At the PW91 level, the (11-20) surface plane of rhombohedral Al1 B1 N2 (space group R3m, rhombohedral) (4.3 Å thick) shows an electron affinity of 3.81 eV.